DFT results

When Sm2Ti2O5S2 (space group I4/mmm) is calculated with HSE06 (remark: 4f levels left out), the calculated direct band gap is 1.92 eV. As measured, Sm2Ti2O5S2 (I4/mmm) has a band gap of 2.1 eV.